| Compound | Case | Method | Remark | Isotropic 73Ge hyperfine splitting constant of the atom bearing the most spin density, in the -1 charge state [MHz] |
|---|---|---|---|---|
| oxygen vacancy near the interface of germanium (001) with GeO2 | 0.8 Å into the Ge from interface 2, at a site bonded to 2 Ge | hybrid DFT (HSE06) | one site in one model; this method missed its lab check | -200.9 |